Computed values

Within RPBE//PBE0-D3(BJ), the gas-phase reaction Al(C2H5)2Cl → AlH(C2H5)Cl + C2H4 (remark: the same calculation in ωB97M-V missed its lab check) is found to have a heat of reaction, ΔH, at 298 K of 102.0 kJ mol⁻¹.
the gas-phase reaction GeCl3(NiPr2) → GeCl3(NHiPr) + propene was studied in ωB97M(2)//PBE0-D3(BJ) (remark: not checked against measurements), where its ΔrH(298 K) equals 67.1 kJ mol⁻¹.